Computed values

| formula | space group | system | method | remark | result |
|---|---|---|---|---|---|
| gaseous Zn(nPr)⁻ | - | singlet, anion of: propylzinc | ωB97X-D3(BJ) | - | center-to-ligand Zn-C separation 2.162 Å |
| O at the Σ9 (111)/(-1-15)[1-10] asymmetric tilt grain boundary in fcc Cu | - | interstitial, 3.01 solute atoms per nm² | PBEsol + Landauer transport | the same calculation in r2SCAN missed its lab check on pure metals' clean boundaries; a lower structure may exist; may not be converged | excess specific resistance relative to the clean boundary 0.357 fΩ m²; RA 0.501 fΩ m²; mean reflection coefficient for electrons arriving from the (111) grain 35.5 %; mean reflection coefficient for electrons arriving from the (-1-15) grain 36.5 %; Landauer G/A 0.7189 ×10¹⁵ S/m² |
| amorphous In-Ga-O with In:Ga = 2:1 | - | O atom (bonded to 2 In and 1 Ga at 1.86 to 2.29 Å), defect-free, quenched sample 1 | r2SCAN with semicore states | such values missed their lab check; a learned potential made the glass | ¹⁷O NMR quadrupolar coupling parameter C_Q 5.82 MHz |
| oxygen incorporated interstitially at the asymmetric Σ75 (3 -4 0)/(2 -11 10) interface between CsCl-type NiAl grains misoriented by 52.2° | - | site ranked 73 of 141 from the most stable by a learned potential, 0.81 solute atoms per nm² | RPBE | not checked against measurements; it moved off that site as it relaxed; may depend on the cell's size | segregation energy relative to the most stable site in bulk NiAl (negative if bound) -1.37 eV |
| gaseous LaCp2 | - | name: bis(cyclopentadienyl)lanthanum | B2GP-PLYP-D3(BJ)//ωB97X-D3(BJ) | not checked against measurements; a ground state's spin is unsure; not a one-electron transition, so may not be a spectrum's first strong band | anion vertical detachment energy 0.42 eV |
| rutile TiO2 | - | (110) film clamped to the lattice of SnO2, space group Ima2, the ideal rutile cell's axes a ≤ b | DFT (LDA) | not checked against measurements | a 4.565 Å; unit cell parameter b 4.565 Å; lattice parameter c 3.192 Å; volume per formula unit 33.18 Å³; maximum deviation of the cell angles from 90° 4.1 degrees |
| adsorbate-free W (110) facet | - | surface W atom (bonded to H and 10 W, and to C and Si of the adsorbate; 0.1 Å above the adsorbate-free surface's top heavy atom; one of 2 alike) beside the adsorbed product of the step SiMe3(NMe2) → SiMe3* + NMe2*, coverage 0.88 per nm² | r2SCAN+rVV10 | the product may have lower forms | bonded W–H distance 2.14 Å; minimum bond distance r_min(W–W) 2.74 Å; largest bond length d(W–W) 3.21 Å; surface–adsorbate W–C bond length 2.65 Å; surface–adsorbate W–Si bond length 2.77 Å |
| bare Mo(110) versus amorphous Si3N4 with surface densities of 4.3 nm⁻² NH2 and 4.3 nm⁻² NH | - | initial uptake of bis(tert-butylimido)bis(dimethylamido)molybdenum after the inhibitor pyridine (100 Pa; a layer with a one-molecule gap in each cell wherever it stays), precursor at 10 Pa | transition-state theory on r2SCAN+rVV10 (no better than guessing on published processes) | this method missed its lab check on sticking probabilities; first steps on ideal surfaces, not a film's selectivity; one patch of a glass that a learned potential made; the limits are for a further step that takes 1 s or no time; the slab has a lower form; this approach missed its lab check on selectivity; uptake on Mo(110) is rough | lower bound on the base-10 logarithm of the uptake rate on Mo(110) relative to Si3N4 at 150 °C -21.7; lower bound on the base-10 logarithm of the uptake rate on Mo(110) relative to Si3N4 at 250 °C -17.8; lower bound on the base-10 logarithm of the uptake rate on Mo(110) relative to Si3N4 at 350 °C -15.6; upper estimate of log10 of the uptake rate on Mo(110) relative to Si3N4 at 150 °C -16.5; upper estimate of log10 of the uptake rate on Mo(110) relative to Si3N4 at 250 °C -13.5; upper estimate of log10 of the uptake rate on Mo(110) relative to Si3N4 at 350 °C -11.5 |
| Ce-doped monoclinic ZrO2 (P21/c) with 6.25% of cation sites substituted | - | clamped to the polar phase's (001) plane at -1% biaxial strain, in its own lowest orientation, one quasi-random Zr30Ce2O64 cell | HSE06 on r2SCAN+rVV10 geometries | not checked against measurements | relative energy with respect to the ferroelectric Pca2_1 film -37.7 meV per formula unit |
| the reaction H2* → 2 H* on Mo(110) precovered with 4.5 N(CH3)2 per nm² | - | 1.12 nm² cell | RPBE//rev-vdW-DF2 | the layer rearranges into a higher form than its reference, and a lower one may exist; no saddle, as the path falls straight to the products | energy at the proposed path's maximum minus that of the non-interacting adsorbed products 1.37 eV; barrier along the proposed path, relative to the gas-phase reactant 0.31 eV |
| gas-phase reaction CF3OCF3⁻ (weakly bound complex) → CF3O⁻ + CF3 | - | parent molecule: bis(trifluoromethyl) ether | ωB97M-V//ωB97X-D3(BJ) | not checked against measurements | ΔE_diss(0 K) 0.29 eV |
| In/Ta co-doped orthorhombic Pbcn ZrO2 with 6.25% In and 6.25% Ta on the cation sites | - | stress-free, one quasi-random Zr28In2Ta2O64 cell | DFT-r2SCAN | not checked against measurements | total energy relative to the ferroelectric orthorhombic phase (Pca21) 46.3 meV per formula unit |
| additional potassium atom in the amorphous WO3 matrix | - | Fermi level at mid-gap | DFT-r2SCAN | not checked against measurements; a learned potential made the glass | preferred charge state 1 e |
| c-CeO2(100) (fluorite, Fm-3m, free-standing slab, 5 cation layers) | - | bare | r2SCAN+rVV10 | the same calculation in HSE06 missed its lab check; the k-mesh can miss a band edge | bulk-referenced ionization potential (average of the two surfaces) 7.55 eV |
| α-TeO2 | - | Cr_Te center | DFT-r2SCAN | - | closest chromium–oxygen distance, charge state -1 1.81 Å; displacement of Cr from the lattice site in charge state -1 0.26 Å; closest chromium–oxygen distance, charge state -2 1.96 Å; displacement of Cr from the lattice site in charge state -2 0.42 Å |
| isolated system of one neutral silicon atom and one neutral chromium atom | - | lowest electronic state found, relative to the separate atoms | scalar-relativistic Hartree-Fock | not checked against measurements | potential energy of interaction with the atoms 0.15 Å apart 11468.0 eV; potential energy of interaction with the atoms 0.2 Å apart 6559.8 eV; potential energy of interaction with the atoms 0.25 Å apart 4178.6 eV; potential energy of interaction with the atoms 0.3 Å apart 2812.9 eV; potential energy of interaction with the atoms 0.35 Å apart 1906.0 eV; potential energy of interaction with the atoms 0.4 Å apart 1332.2 eV |
| an isolated pair of neutral Au atoms | - | lowest electronic state found, the interaction energy over the bare nuclei's repulsion | scalar-relativistic r2SCAN | not checked against measurements | V(r)/[Z₁Z₂e²/(4πε₀r)] at a separation of 1 Å 0.00401; V(r)/[Z₁Z₂e²/(4πε₀r)] at a separation of 1.1 Å 0.00282; V(r)/[Z₁Z₂e²/(4πε₀r)] at a separation of 1.2 Å 0.00199; V(r)/[Z₁Z₂e²/(4πε₀r)] at a separation of 1.3 Å 0.00140; V(r)/[Z₁Z₂e²/(4πε₀r)] at a separation of 1.4 Å 0.000960; V(r)/[Z₁Z₂e²/(4πε₀r)] at a separation of 1.5 Å 0.000650 |
| isolated Cu atom on a suspended pristine 1T-HfSe2 monolayer | - | where it lands | r2SCAN+rVV10 | the spin state depends on the k-mesh | Hirshfeld spin population of Cu, N↑ − N↓ 0.02 μB; total magnetic moment 1 μB |
| H interstitial in 10:1:1 (In:Ga:Zn) amorphous In-Ga-Zn oxide | - | 177-atom sample no. 7 | DFT-r2SCAN | a learned potential made the glass; not checked against measurements; the RPA puts such levels lower in energy; the trap may ionise in a larger cell | +1/-1 transition level depth below the conduction band edge, from the global-minimum site of each charge state -0.83 eV |
| Mg-Si co-doped wurtzite AlN with 25% Mg and 25% Si on the cation sites | - | stress-free, one quasi-random Al24Mg12Si12N48 cell, single domain | r2SCAN+rVV10 | not checked against measurements | e33 piezoelectric coefficient 1.48 C/m2; e31 piezoelectric coefficient -0.56 C/m2; e15 piezoelectric coefficient -0.28 C/m2; effective e31 of a clamped film -1.02 C/m2 |
| Si(OH)2F–OSiH3 + H3O⁺(aq) (Si–O acid hydrolysis, SiO2 cluster model) | - | 4 further explicit waters, etchant at 1 mol/L, associative path | PBE0-D3(BJ)/SMD//B3LYP-D4 | this method missed its lab check; the change with temperature is unreliable; probably too high, as the hydronium must stay beside the bond | log10 of the pseudo-first-order Eyring rate constant per bond in s⁻¹ at 80 °C and 1 mol/L etchant 0.8; log10 of the pseudo-first-order Eyring rate constant per bond in s⁻¹ at 160 °C and 1 mol/L etchant 0.9 |
| electron-induced dipolar dissociation of gaseous PHCl into Cl⁻ and PH⁺ | - | - | PBE0-D3(BJ)//ωB97X-D3(BJ) | not checked against measurements | 0 K thermochemical threshold energy 10.11 eV |
| an O vacancy near the interface of amorphous Al2O3 on bixbyite In2O3(001) | - | 5.2 Å into the amorphous Al2O3 from interface 1, at a site bonded to 3 Al, Fermi level at the VBM of bixbyite In2O3, against O2 molecules | HISS | one site in one model; the defect moves or rebonds away from this site; not converged with the cell's size; not checked against measurements | E_f (q = +1) 2.41 eV |
| monoclinic HfO2 | P21/c | Au on Hf's site, charge -2, spin 1/2, about C1 symmetry, nucleus: O with 2 Hf at 1.98 to 2.10 Å and 1 Au at 2.06 Å, 2.06 Å from the atom with the most spin | PBEsol on HSE06 geometries | - | Fermi contact hyperfine coupling a_iso of ¹⁷O -53.0 MHz; anisotropic ¹⁷O hyperfine coupling constant b (A∥ = a + 2b) -14.8 MHz; ¹⁷O quadrupolar coupling constant C_Q -4.13 MHz; ∫(ρ↑ − ρ↓) dV over the atom's Voronoi cell 0.096 electrons |